{"compound": "Ge-Ge bond cleavage by F⁻ in the germanium cluster model GeH2(OH)-GeH3 in water", "system": "microsolvated by 3 extra waters, 1 mol/L etchant, associative route", "method": "ωB97M-V/C-PCM//B3LYP-D4", "remark": "this method missed its lab check", "G(product complex) − G(separated reactants) at 25 °C [kJ mol⁻¹]": 26.5}
{"compound": "Si–N bond cleavage in the silicon nitride cluster model Si(OH)3-N(SiH3)2 by HF with acetic acid in aqueous solution", "system": "3 extra explicit H2O, [preassociated etchant] = 1 M, associative mechanism", "method": "PBE0-D3(BJ)/SMD//B3LYP-D4", "remark": "this method missed its lab check", "G(product complex) − G(separated reactants) at 25 °C [kJ mol⁻¹]": -26.4}
{"compound": "HF2⁻-induced Si–O bond breaking in the oxidized-SiGe model compound Si(OH)3-OGe(OH)3 in water", "system": "microsolvated by 3 extra waters, 1 mol/L etchant, associative route", "method": "PBE0-D3(BJ)/SMD//B3LYP-D4", "remark": "this method missed its lab check", "G(product complex) − G(separated reactants) at 25 °C [kJ mol⁻¹]": -13.7}
{"compound": "aqueous cleavage of the Si-N bond of Si(NH2)2-NH in the ring Si(NH2)2NH(SiH2NH)2 (a cluster model of silicon nitride) by F⁻", "system": "microsolvated by 3 extra waters, 1 mol/L etchant, associative route", "method": "r2SCAN-D4/SMD//B3LYP-D4", "remark": "this method missed its lab check", "G(product complex) − G(separated reactants) at 25 °C [kJ mol⁻¹]": -9.7}
{"compound": "aqueous Ge-O scission with HCl as the etching species (GeCl3-OGeH3 cluster for GeO2)", "system": "3 extra explicit H2O, [preassociated etchant] = 1 M, associative mechanism", "method": "r2SCAN-D4/SMD//B3LYP-D4", "remark": "this method missed its lab check", "G(product complex) − G(separated reactants) at 25 °C [kJ mol⁻¹]": 32.6}
{"compound": "the aqueous cleavage of the Si-Ge bond of Si(GeH3)F2-GeH3 (a cluster model of SiGe) by F⁻", "system": "3 further explicit waters, etchant at 1 mol/L, associative path", "method": "PBE0-D3(BJ)/SMD//B3LYP-D4", "remark": "this method missed its lab check", "G(product complex) − G(separated reactants) at 25 °C [kJ mol⁻¹]": -85.4}
{"compound": "cleavage of the Ge–O bond in GeH3-OH by aqueous H3PO4", "system": "microsolvated by 3 extra waters, 1 mol/L etchant, associative route", "method": "PBE0-D3(BJ)/SMD//B3LYP-D4", "remark": "this method missed its lab check; a structure keeps a stray imaginary mode", "G(product complex) − G(separated reactants) at 25 °C [kJ mol⁻¹]": -7.9}
{"compound": "the aqueous cleavage of the Si-N bond of Si(NH2)3-NHSiH3 (a cluster model of silicon nitride) by HF with HCl", "system": "3 further explicit waters, etchant at 1 mol/L, its parts already together, associative path", "method": "ωB97M-V/C-PCM//B3LYP-D4", "remark": "this method missed its lab check", "G(product complex) − G(separated reactants) at 25 °C [kJ mol⁻¹]": -156.2}
{"compound": "the aqueous cleavage of the In-O bond of In(OH)2(H2O)-OGa(OH)2(H2O) (a cluster model of an oxide of In, Ga, Zn or Sn, such as IGZO or ITO) by HF2⁻", "system": "3 further explicit waters, etchant at 1 mol/L, a path on which the metal first binds the new group", "method": "PBE0-D3(BJ)/SMD//B3LYP-D4", "remark": "this method missed its lab check; includes the metal's uptake of water; the metal may hold too few waters; forms with a further bridge, which can be much lower, were left out", "G(product complex) − G(separated reactants) at 25 °C [kJ mol⁻¹]": -38.0}
{"compound": "Ge-Ge bond cleavage in Ge(GeH3)(OH)2-GeH3 (a cluster model of germanium) by OH⁻ in aqueous solution", "system": "microsolvated by 3 extra waters, 1 mol/L etchant, associative route", "method": "ωB97M-V/SMD//B3LYP-D4", "remark": "this method missed its lab check", "G(product complex) − G(separated reactants) at 25 °C [kJ mol⁻¹]": -0.6}
{"compound": "the aqueous cleavage of the Si-H bond of Si(SiH3)(OH)2-H (a cluster model of silicon) by OH⁻", "system": "3 further explicit waters, etchant at 1 mol/L, associative path", "method": "ωB97M-V/SMD//B3LYP-D4", "remark": "this method missed its lab check", "G(product complex) − G(separated reactants) at 25 °C [kJ mol⁻¹]": -100.9}
{"compound": "aqueous Sc(OH)2(H2O)-OSc(OH)2(H2O) + H2O2 reaction (Sc–O cleaved, etchant O–O bond preserved, Sc2O3 cluster model)", "system": "plus 3 explicit H2O, etchant conc. 1 M, route beginning with attachment of the incoming group to the metal", "method": "PBE0-D3(BJ)/SMD//B3LYP-D4", "remark": "this method missed its lab check; includes the metal's uptake of water; the metal may hold too few waters; forms with a further bridge, which can be much lower, were left out", "G(product complex) − G(separated reactants) at 25 °C [kJ mol⁻¹]": -42.0}
{"compound": "H3PO4-mediated splitting of the Ti–O bond in the Ti(OH)3-OSi(OH)3 cluster model of titanium silicate in aqueous media", "system": "plus 3 explicit H2O, etchant conc. 1 M, route beginning with attachment of the incoming group to the metal", "method": "LC-ωPBE-D3(BJ)/SMD//B3LYP-D4", "remark": "this method missed its lab check; includes the metal's uptake of water; the metal may hold too few waters; forms with a further bridge, which can be much lower, were left out", "G(product complex) − G(separated reactants) at 25 °C [kJ mol⁻¹]": -0.2}
{"compound": "Si–N bond cleavage by HF2⁻ at SiF2-NH in the SiF2NH(SiH2NH)2 ring (silicon nitride cluster model) in aqueous solution", "system": "microsolvated by 3 extra waters, 1 mol/L etchant, associative route", "method": "LC-ωPBE-D3(BJ)/SMD//B3LYP-D4", "remark": "this method missed its lab check", "G(product complex) − G(separated reactants) at 25 °C [kJ mol⁻¹]": -65.7}
{"compound": "the aqueous cleavage of the Si-O bond of Si(OH)F2-OSi(OH)3 (a cluster model of SiO2) by HF2⁻", "system": "3 further explicit waters, etchant at 1 mol/L, associative path", "method": "ωB97M-V/C-PCM//B3LYP-D4", "remark": "this method missed its lab check", "G(product complex) − G(separated reactants) at 25 °C [kJ mol⁻¹]": -24.8}
{"compound": "aqueous reaction Si(NHSiH3)2F-NHSiH3 + HF + H3O⁺ (Si–N cleavage, silicon nitride cluster model)", "system": "3 extra explicit H2O, [preassociated etchant] = 1 M, associative mechanism", "method": "ωB97M-V/SMD//B3LYP-D4", "remark": "this method missed its lab check", "G(product complex) − G(separated reactants) at 25 °C [kJ mol⁻¹]": -76.9}
{"compound": "the aqueous cleavage of the Si-Si bond of SiH-Si under the dimer of a nine-atom cage cut from Si(100) and capped with H (a cluster model of silicon) by OH⁻", "system": "3 further explicit waters, etchant at 1 mol/L, associative path", "method": "ωB97M-V/C-PCM//B3LYP-D4", "remark": "this method missed its lab check", "G(product complex) − G(separated reactants) at 25 °C [kJ mol⁻¹]": -63.0}
{"compound": "the aqueous cleavage of the Si-O bond of Si(OSiH3)2F-OSiH3 (a cluster model of SiO2) by NH2O⁻", "system": "3 further explicit waters, etchant at 1 mol/L, associative path", "method": "ωB97M-V/SMD//B3LYP-D4", "remark": "this method missed its lab check", "G(product complex) − G(separated reactants) at 25 °C [kJ mol⁻¹]": -31.3}
{"compound": "the aqueous cleavage of the Si-O bond of Si(OH)2F-OSiH3 (a cluster model of SiO2) by NH2OH (by its O)", "system": "3 further explicit waters, etchant at 1 mol/L, associative path", "method": "ωB97M-V/SMD//B3LYP-D4", "remark": "this method missed its lab check", "G(product complex) − G(separated reactants) at 25 °C [kJ mol⁻¹]": 18.7}
{"compound": "the aqueous cleavage of the In-O bond of [In(OH)3-OSi(OH)3]⁻ (a cluster model of a silicate of In) by F⁻", "system": "3 further explicit waters, etchant at 1 mol/L, a path on which the metal first binds the new group", "method": "PBE0-D3(BJ)/SMD//B3LYP-D4", "remark": "this method missed its lab check; continuum solvation is poor at so high a charge; includes the metal's uptake of water; the metal may hold too few waters; forms with a further bridge, which can be much lower, were left out", "G(product complex) − G(separated reactants) at 25 °C [kJ mol⁻¹]": 21.2}
{"compound": "aqueous Si-Ge scission with HF as the etching species (SiH(GeH3)F-GeH3 cluster for SiGe)", "system": "microsolvated by 3 extra waters, 1 mol/L etchant, associative route", "method": "ωB97M-V/SMD//B3LYP-D4", "remark": "this method missed its lab check", "G(product complex) − G(separated reactants) at 25 °C [kJ mol⁻¹]": -69.8}
{"compound": "aqueous Ge-O scission with H3PO4 as the etching species (Ge(OH)3-OGeH3 cluster for GeO2)", "system": "microsolvated by 3 extra waters, 1 mol/L etchant, associative route", "method": "LC-ωPBE-D3(BJ)/SMD//B3LYP-D4", "remark": "this method missed its lab check", "G(product complex) − G(separated reactants) at 25 °C [kJ mol⁻¹]": 18.7}
{"compound": "nucleophilic cleavage of the Si–Si bond by HO2⁻(aq) (O–O intact) in the silicon model cluster Si(SiH3)2(OH)-SiH3", "system": "microsolvated by 3 extra waters, 1 mol/L etchant, associative route", "method": "PBE0-D3(BJ)/SMD//B3LYP-D4", "remark": "this method missed its lab check", "G(product complex) − G(separated reactants) at 25 °C [kJ mol⁻¹]": -62.3}
{"compound": "splitting of the Si–N linkage of Si(OSiH3)(NH2)2-NHSiH3 (a molecular model of silicon oxynitride) by the HF2⁻ anion in aqueous media", "system": "microsolvated by 3 extra waters, 1 mol/L etchant, associative route", "method": "ωB97M-V/C-PCM//B3LYP-D4", "remark": "this method missed its lab check", "G(product complex) − G(separated reactants) at 25 °C [kJ mol⁻¹]": -37.8}
{"compound": "Si-N cleavage reaction in silicon nitride wet etching by aqueous H2F3⁻ (model cluster Si(NH2)3-NHSiH3)", "system": "microsolvated by 3 extra waters, 1 mol/L etchant, associative route", "method": "PBE0-D3(BJ)/SMD//B3LYP-D4", "remark": "this method missed its lab check", "G(product complex) − G(separated reactants) at 25 °C [kJ mol⁻¹]": -67.2}
{"compound": "aqueous Ga-P scission with HF as the etching species (Ga(OH)2(H2O)-PH2 cluster for GaP)", "system": "no further explicit waters, etchant at 1 mol/L, a path on which the metal first binds the new group", "method": "PBE0-D3(BJ)/SMD//B3LYP-D4", "remark": "this method missed its lab check; includes the metal's uptake of water; the metal may hold too few waters", "G(product complex) − G(separated reactants) at 25 °C [kJ mol⁻¹]": -32.8}
{"compound": "Si-N cleavage reaction in silicon nitride wet etching by aqueous HF2⁻ (model cluster Si(NHSiH3)2F-NHSiH3)", "system": "microsolvated by 3 extra waters, 1 mol/L etchant, associative route", "method": "ωB97M-V/C-PCM//B3LYP-D4", "remark": "this method missed its lab check", "G(product complex) − G(separated reactants) at 25 °C [kJ mol⁻¹]": -38.2}
{"compound": "the aqueous cleavage of the Ti-O bond of TiF3-OTi(OH)3 (a cluster model of TiO2) by F⁻", "system": "3 further explicit waters, etchant at 1 mol/L, a path on which the metal first binds the new group", "method": "ωB97M-V/C-PCM//B3LYP-D4", "remark": "this method missed its lab check; includes the metal's uptake of water; the metal may hold too few waters; forms with a further bridge, which can be much lower, were left out", "G(product complex) − G(separated reactants) at 25 °C [kJ mol⁻¹]": -47.8}
{"compound": "HF2⁻-mediated Zr–O bond scission in the ZrO2 model cluster Zr(OH)2F-OZr(OH)3 in water", "system": "plus 3 explicit H2O, etchant conc. 1 M, route beginning with attachment of the incoming group to the metal", "method": "PBE0-D3(BJ)/SMD//B3LYP-D4", "remark": "this method missed its lab check; includes the metal's uptake of water; the metal may hold too few waters; forms with a further bridge, which can be much lower, were left out", "G(product complex) − G(separated reactants) at 25 °C [kJ mol⁻¹]": -109.7}
{"compound": "HF2⁻-mediated Si–O bond scission in the SiO2 model cluster Si(OSiH3)F2-OSiH3 in water", "system": "microsolvated by 3 extra waters, 1 mol/L etchant, associative route", "method": "DLPNO-CCSD(T)/CBS//B3LYP-D4 plus ωB97M-V/SMD solvation", "remark": "this method missed its lab check", "G(product complex) − G(separated reactants) at 25 °C [kJ mol⁻¹]": -6.0}
{"compound": "the aqueous cleavage of the Si-O bond of SiF3-OSiH3 (a cluster model of SiO2) by HF2⁻", "system": "3 further explicit waters, etchant at 1 mol/L, associative path", "method": "ωB97M-V/C-PCM//B3LYP-D4", "remark": "this method missed its lab check", "G(product complex) − G(separated reactants) at 25 °C [kJ mol⁻¹]": -39.0}
{"compound": "SiO2 etching by aqueous HF2⁻ plus NH4⁺ (cluster Si(OSiH3)F2-OSiH3, Si-O bond broken)", "system": "3 extra explicit H2O, [preassociated etchant] = 1 M, associative mechanism", "method": "LC-ωPBE-D3(BJ)/SMD//B3LYP-D4", "remark": "this method missed its lab check", "G(product complex) − G(separated reactants) at 25 °C [kJ mol⁻¹]": 0.9}